Calculated properties

[dielectric-dependent r2SCAN hybrid on r2SCAN geometries] GaSb (space group F-43m), B_Ga at the Ga core of the 30° Shockley partial dislocation, Burgers vector 1/6⟨112⟩, line along ⟨110⟩, glide plane (111), core structure: glide set, with its core atoms paired along the line, one defect per 17.3 Å of line (remark: the same calculation in r2SCAN missed its lab check in Si; an electronic state is unsure): binding energy to the dislocation in charge state 0 (positive = attractive) = 0.35 eV
[r2SCAN+rVV10] Y+Ta co-substituted HfO2 with the tetragonal P42/nmc structure (cation-site fractions: 6.25% Y, 6.25% Ta), epitaxially strained to the (001) plane of the polar phase at 0% biaxial strain, in its own lowest-energy orientation, single Hf28Y2Ta2O64 SQS (remark: the tetragonal cell is distorted, and is tetragonal only on average): average length of bonds to Y = 2.302 Å, CN_eff(Hf) = 6.4, average length of bonds to Ta = 1.958 Å
[r2SCAN meta-GGA] alpha-Al2O3, As substituting for Al, M_tot = 1 μ_B at q = +1, M_tot = 0 μ_B at q = 0 (remark: one charge is never the lowest (negative U); such values missed their lab check): lattice relaxation energy in charge state +1, starting from the relaxed structure of charge state 0 = 1.32 eV, S (q = +1, from the q = 0 geometry) = 18, 1D effective phonon energy ħΩ, charge +1, +1/0 CCD = 63 meV, lattice relaxation energy in charge state 0, starting from the relaxed structure of charge state +1 = 1.52 eV, S (q = 0, from the q = +1 geometry) = 21, 1D effective phonon energy ħΩ, charge 0, +1/0 CCD = 65 meV
[optB88-vdW//rev-vdW-DF2] the reaction Cu(CH3C(CH2)CH3)* → Cu* + CH3C(CH2)CH3* on Al/Cu-terminated η2-CuAl(001) (axes b < c < a) (remark: the same calculation in rev-vdW-DF2 missed its lab check): reaction barrier measured from the adsorbed reactant = 0.92 eV
[HSE06 hybrid DFT] monoclinic HfO2 (space group P21/c), Si on Hf's site next to interstitial Li, charge 0, spin 1/2, about C1 symmetry, nucleus: Li with 5 O at 1.90 to 2.21 Å, 1 Si at 2.36 Å and 4 Hf at 2.63 to 2.80 Å, part of the defect, 2.36 Å from the atom with the most spin (remark: this charge is never the stable one): ⁷Li principal hyperfine coupling constant of smallest magnitude = 23.1 MHz, A(⁷Li) principal value (middle in magnitude) = 23.3 MHz, largest-magnitude principal component of the ⁷Li HFC tensor = 39.7 MHz
[r2SCAN ΔSCF on HSE06 geometries] simulation model 2 of a non-crystalline SiO2 layer over non-crystalline InGaZnO4, In atom (bonded to 4 O at 2.10 to 2.12 Å and 1 N at 2.13 Å; bonded to the added N; 0.1 Å into the amorphous InGaZnO4 from the interface) at an O vacancy with added N (charge -1; 1.7 Å into the amorphous SiO2 from the interface) in a stack (remark: atoms' shifts narrowly missed their lab check; one small model of the interface): ΔBE (In 3d, same atom, with defect minus without) = -0.40 eV
[RPBE on r2SCAN geometries] substitutional indium on an titanium site in a-Ru50Ti50, sample mean, one value per site (remark: not checked against measurements; a learned potential made the glass; only 1 site gave a value; sites were chosen for an easy hop of the host's atom): dopant–vacancy pair binding energy, adjacent Ti vacancy, positive if attractive = 0.05 eV, migration barrier into a neighboring Ti vacancy = 0.99 eV
[r2SCAN+rVV10] amorphous phase of La2Si2O7, reaction Si-O + H2 → Si-H + H-O of one molecule with one Si-O bond, at one 1.64 Å bond picked for a low product, with the attacked Si bonded to 4 O, and the leaving O to 1 Si and 2 La at angles of 96° and 108° to the bond, with the molecule beside it, before it reacts (remark: a learned potential made the glass; other bonds change too): interatomic distance from the attacked Si center to the leaving-group O = 1.64 Å, r(Si_attacked–H_mol) for the molecule's attacking atom = 4.45 Å, distance between the attacking H of the molecule and the transferred H = 0.75 Å, O(leaving)–H(transferred) distance = 5.19 Å
[r2SCAN meta-GGA] amorphous In-Zn oxide (In:Zn = 5:1), In atom (bonded to 6 O at 2.06 to 2.50 Å), defect-free, quenched sample 7 (remark: such values missed their lab check, which had only other elements; a learned potential made the glass): quadrupole coupling constant C_Q of ¹¹⁵In = 283 MHz, asymmetry parameter of the nuclear quadrupole interaction = 0.68
[HSE06 + one-dimensional multiphonon theory] diamond cubic Si (space group Fd-3m), complex of a Ni interstitial defect and Sn on a lattice site, M_tot = 1 μ_B at q = +1, M_tot = 0 μ_B at q = 0 (remark: the pair isn't bound at some charges; from an extrapolated curve; such values missed their lab check badly, and real capture can be far faster): direct nonradiative multiphonon hole capture cross section at T = 300 K, initial charge state 0 = 1.4e-14 cm², direct nonradiative multiphonon hole capture cross section at T = 150 K, initial charge state 0 = 1.7e-14 cm², direct nonradiative multiphonon hole capture cross section at T = 450 K, initial charge state 0 = 1.1e-14 cm², hole capture coefficient Cp at 300 K by direct multiphonon capture, initial charge state 0 = 2.1e-07 cm³/s, thermal activation energy of σp near 300 K, hole capture by the defect in charge state 0 = -0.01 eV
[r2SCAN+rVV10] fluorinated MgO(111) surface, 13.1 bridge-bonded F per nm², carrying 8.7 adsorbed HF per nm², cell area 0.92 nm² (remark: a rebuilt layer, which a real surface needn't reach): mean net atomic charge (Bader) before modification, surface Mg that gains 1 added F neighbors = 1.75 e, ⟨q_Bader⟩ after modification, surface Mg coordinated by 1 added F = 1.76 e, average bond length d_avg of unbroken back bonds to F and O (pre-modification, surface Mg that bonds to 1 added F) = 2.058 Å, modified-surface average length of uncleaved back bonds to fluorine and oxygen, for surface magnesium bound to 1 of the introduced fluorine atoms = 2.063 Å
[r2SCAN+rVV10] uncovered Cu(111) surface, reaction AlMe2* → AlMe* + Me* (further dissociation; following AlMe3 → AlMe2* + Me*; the grafted Al is bonded to three Cu of the surface), surface supercell of 0.88 nm²: ΔZPE‡ = 0.00 eV, difference in zero-point energy between products and reactants (products minus reactants) = -0.01 eV
[PBEsol + Kubo-Greenwood] VSi2 in the amorphous state, liquid-quenched, ferromagnetic initialisation, clamped nuclei (remark: this method missed its lab check on glasses; such Si-rich glasses come out far too low; not fully relaxed; a learned potential made the glass): channel-resolved ρ0, spin parallel to the initial moments = 400 μΩ·cm, residual resistivity of the spin channel antiparallel to the starting moments = 400 μΩ·cm
[ωB97M-V/SMD//B3LYP-D4] the aqueous cleavage of the Si-O bond of SiH2(SiH3)-OH (a cluster model of silicon) by water (helped by H3PO4), 3 further explicit waters, etchant at 1 mol/L, associative path (remark: this method missed its lab check; in ωB97M-V/SMD it lies below a neighboring minimum, so is no barrier from that side): G(TS1) − G(separated reactants) for Si–O bond formation with H transfer at 25 °C = 55.2 kJ mol⁻¹
[PBEsol on r2SCAN+rVV10 geometries] (0001)-oriented wurtzite Al0.67Sc0.33N between short-circuited titanium-terminated TiN(111) electrodes, 8 cation planes thick, ordered alloy with zigzag chains of the rarer cation, rock-salt TiN strained to fit the film, single domain, with Y in place of all the outermost cations at its top interface, at the bottom electrode (remark: the same calculation in r2SCAN+rVV10 missed its lab check; the electrode is strained by up to 5.6%; an interface reacted; carriers spilled into the film in r2SCAN+rVV10, so barriers and fields reflect a pinned band edge, not the interface; includes any change in the interface's bonding): n-type SBH difference between polarization states (away from minus toward the electrode) = -1.07 eV
[r2SCAN meta-GGA] AlGa3P4 (space group P-43m), Se substituting for P, ordered alloy: Bader charge of the Se atom in charge state +1 = -1.02 e
[r2SCAN-D4/SMD//B3LYP-D4] the aqueous cleavage of the Si-N bond of Si(NH2)3-NH2 (a cluster model of silicon nitride) by H3PO4, 6 further explicit waters, etchant at 1 mol/L, associative path (remark: this method missed its lab check; the change with temperature is unreliable; ωB97M-V's Si-N barriers are far below those from measured etch rates): per-bond log10 TST rate (rate in s⁻¹) for 1 M etchant at T = 80 °C = 6.2, per-bond log10 TST rate (rate in s⁻¹) for 1 M etchant at T = 160 °C = 7.8
[LAK on r2SCAN geometries] amorphous indium gallium zinc oxide with an atomic ratio of In:Ga:Zn = 1:4:1, O atom (bonded to 1 In, 1 Ga and 2 Zn; 2.84 Å from the defect) at an O vacancy holding two H (charge 0; as two H on metals; the missing O was bonded to 1 In, 1 Ga and 1 Zn; nearest metals Zn at 2.1 Å, Ga at 2.2 Å, In at 2.6 Å, Ga at 2.8 Å and Zn at 3.1 Å) (remark: such values missed their lab check; a learned potential made the glass): oxygen-17 quadrupolar coupling C_Q = 1.71 MHz
[harmonic transition-state theory on rev-vdW-DF2] reaction Si2H6* → 2 SiH3* on Si-terminated C54-TiSi2(111) precovered with 15.4 F per nm², A = 1.36 nm² (remark: this method missed its lab check on clean surfaces' barriers; the layer has a lower arrangement that the search missed; the surface itself rearranges; counts from the reactant's rearranged layer; the top may be too high, as its layer is in a higher form than the reactant's; may include a further rebuilding of the surface; only an estimate, as no saddle converged): log₁₀ of the reaction probability per gas-surface collision at 300 °C, without blocking by the layer = -26.2
[HSE06 at r2SCAN's lattice] hexagonal GeO2, P substituting for Ge, charge +1, C2 symmetry, local vibrational mode: the 3rd highest of 9 (remark: its lab check passed, but had no case like this): ω_harm = 1100 cm⁻¹
[HSE06 on r2SCAN geometries] amorphous In-Ga oxide (In:Ga = 1:2), O atom (bonded to 2 In and 1 Ga; 3.44 Å from the defect) at an O vacancy holding one H (charge -1; as H on metal; the missing O was bonded to 2 In and 1 Ga; nearest metals In at 1.9 Å, In at 1.9 Å, Ga at 1.9 Å, In at 3.3 Å and Ga at 3.5 Å) (remark: such values missed their lab check; a learned potential made the glass; metals trap two of the electrons, and in HSE06 such forms are almost never as stable as charge +1): oxygen-17 quadrupolar coupling C_Q = 5.81 MHz
[HSE06 on r2SCAN geometries] amorphous In-Ga-Zn oxide (In:Ga:Zn = 5:1:6), O atom (neighbours Zn at 1.93 Å (which has 4 O), Zn at 2.10 Å (4 O), In at 2.13 Å (5 O), In at 2.42 Å (4 O); 3.05 Å from the defect) at an O vacancy with one H 2.5 Å away (charge -1; as H on metal; the missing O was bonded to 2 In and 2 Zn; the metals nearest to the vacant site are In at 1.6 Å, In at 1.9 Å, In at 2.5 Å, Zn at 2.5 Å and Zn at 2.8 Å) (remark: such values missed their lab check; a learned potential made the glass; it may ionize in a larger cell; metals trap two of the electrons, and in HSE06 such forms are almost never as stable as charge +1; includes a lasting rearrangement of the glass): oxygen-17 quadrupolar coupling C_Q = -2.61 MHz, asymmetry parameter of the nuclear quadrupole interaction = 0.69
[r2SCAN+rVV10] α-cristobalite SiO2(101) with a single-silanol surface concentration of 4.9 × 10¹⁴ cm⁻², reaction B-O-H* + InMe3 → B-O-InMe2* + CH4 (next cycle's ligand exchange; following O-H* + BCl3 → O-BCl2* + HCl and then O-BCl2* + H2O → O-BCl(OH)* + HCl and then O-BCl(OH)* + H2O → O-B(OH)2* + HCl; the grafted B is bonded to one O of the surface), simulation cell of area 1.63 nm²: highest occupied orbital energy E_HOMO of the unreacted slab (vacuum level at zero) = -8.05 eV, slab ε_LUMO referenced to the vacuum level (before reaction) = -1.42 eV, transition-state shift in the cell's outward dipole with respect to the surface before the reaction step = 0.21 e Å
[r2SCAN on r2SCAN+rVV10 geometries] bare InP (110) substrate, surface In atom (bonded to 3 P, and to O of the adsorbate; 0.5 Å below the adsorbate-free surface's top heavy atom) beside intact adsorbed H2O, adsorbate coverage of 0.68 per nm²: ground-state q_Bader(In) = 1.01 e, atoms-in-molecules (AIM) charge on In with the core vacancy present and its charge counted = 1.17 e